Calculated properties

Zn9Al2Ga (space group P-1, no. 2) / r²SCAN / N(E) within ~0.4 eV of E_F: 0.263 states/eV per atom / highest zone-center phonon frequency of the computed cell: 289.9 cm^-1
MgFePt2 (space group P4/mmm, no. 123) / r²SCAN / N(E) within ~0.4 eV of E_F: 0.481 states/eV per atom / spin polarization around the Fermi energy: -55.43 % / highest spin moment of any atom: 3.387 μB
V3Zn6Al2Ga (space group C2/m, no. 12), under an applied pressure of 4 GPa / PBEsol / N(E) within ~0.4 eV of E_F: 0.388 states/eV per atom
SnMo3S6Te2 (space group P3m1) / r2SCAN+D3(BJ) / N(E) within ~0.4 eV of E_F: 0.103 states/eV per atom / elastic constant C11: 180.4 GPa / elastic constant C12: 48.25 GPa / elastic constant C13: 11.18 GPa / elastic constant C33: 50.21 GPa / elastic constant C44: -5.77 GPa
ordered YTe0.5Se1.5 (space group P-4m2, no. 115) / PBEsol / N(E) within ~0.4 eV of E_F: 0.182 states/eV per atom / highest zone-center phonon frequency of the computed cell: 206.6 cm^-1 / excess enthalpy over a mechanical mixture of P4/nmm YTe2 and P4/nmm YSe2: 15.96 meV per atom
ordered NbAs0.125P0.875 (space group Cmm2, no. 35) / rev-vdW-DF2 / N(E) within ~0.4 eV of E_F: 0.274 states/eV per atom
Ti3MoCuNi (space group I4/mmm), +1% biaxial strain in the (110) plane / r²SCAN / N(E) within ~0.4 eV of E_F: 1.056 states/eV per atom / energy relative to the unstrained structure: 1.482 meV per atom / average in-plane stress (tensile positive): 1.727 GPa
TaWV2S8 (space group Pmm2, no. 25), (010)-plane biaxial strain: +0.8% / HSE06+D3(BJ) / N(E) within ~0.4 eV of E_F: 0.102 states/eV per atom / spin polarization around the Fermi energy: -5.50 % / highest spin moment of any atom: 1.391 μB / energy relative to the unstrained structure: 1.832 meV per atom / average in-plane stress (tensile positive): 2.129 GPa
La3YLu2Se3S3 (space group Cm) / HSE06 / N(E) within ~0.4 eV of E_F: 0.342 states/eV per atom
Zr3NbO8 (space group P-43m, no. 215) / PBEsol / N(E) within ~0.4 eV of E_F: 0.464 states/eV per atom
L10 MnNi (space group P4/mmm, no. 123) / optB88-vdW / N(E) within ~0.4 eV of E_F: 1.003 states/eV per atom / highest spin moment of any atom: 3.117 μB
PtAu3 (space group C2/m, no. 12) / r²SCAN / N(E) within ~0.4 eV of E_F: 0.369 states/eV per atom
YCuSi (space group Cmcm, no. 63) / LDA / N(E) within ~0.4 eV of E_F: 0.483 states/eV per atom
Mg3La3Cu2AuZn3 (space group Imm2) / PBEsol / N(E) within ~0.4 eV of E_F: 0.537 states/eV per atom / Hill-averaged shear modulus G_H: 24.00 GPa / Young's modulus E in the Hill approximation: 64.14 GPa / highest zone-center phonon frequency of the computed cell: 207.9 cm^-1 / excess enthalpy over a mechanical mixture of F-43m MgLaCuZn and F-43m MgLaAuZn: 2.124 meV per atom / Poisson's ratio ν_H in the Hill approximation: 0.336
Ta5V (space group P4/mmm, no. 123) / PBEsol / N(E) within ~0.4 eV of E_F: 1.381 states/eV per atom
La6Zn4AlSn (space group I4/mmm, no. 139) / OFR2 / N(E) within ~0.4 eV of E_F: 0.869 states/eV per atom
MoNi2Si3 (space group R3m, no. 160) / LDA / N(E) within ~0.4 eV of E_F: 0.462 states/eV per atom
ZnV2O4 (space group Fd-3m, no. 227) / LDA (remark: not the ground state) / N(E) within ~0.4 eV of E_F: 0.679 states/eV per atom / spin polarization around the Fermi energy: 73.86 % / highest spin moment of any atom: 1.938 μB; vs experiment: ordered moment = 0.8 μB (for V)
BaCaAu4Si4 (space group Cmmm) / PBEsol / N(E) within ~0.4 eV of E_F: 0.341 states/eV per atom / Hill-averaged shear modulus G_H: 40.30 GPa / Young's modulus E in the Hill approximation: 106.3 GPa / highest zone-center phonon frequency of the computed cell: 396.1 cm^-1 / excess enthalpy over a mechanical mixture of I4/mmm CaAu2Si2 and I4/mmm BaAu2Si2: 11.38 meV per atom / Poisson's ratio ν_H in the Hill approximation: 0.319
TiCrN2 (space group P4/mmm, no. 123) / PBEsol / N(E) within ~0.4 eV of E_F: 0.481 states/eV per atom / spin polarization around the Fermi energy: 21.04 % / highest zone-center phonon frequency of the computed cell: 560.7 cm^-1 / highest spin moment of any atom: 2.015 μB
InB5Sb6 (space group P3m1, no. 156) / LDA / N(E) within ~0.4 eV of E_F: 0.243 states/eV per atom
Ag3SbTe4 (space group C2/m, no. 12) / r²SCAN / N(E) within ~0.4 eV of E_F: 0.410 states/eV per atom
HfV2PtS8 (space group C2/m, no. 12) / PBEsol+SOC / N(E) within ~0.4 eV of E_F: 0.454 states/eV per atom / highest spin moment of any atom: 0.943 μB / largest orbital moment magnitude on any atom: 0.020 μB
VTaGe4 (space group P-1) / HSE12 / N(E) within ~0.4 eV of E_F: 0.260 states/eV per atom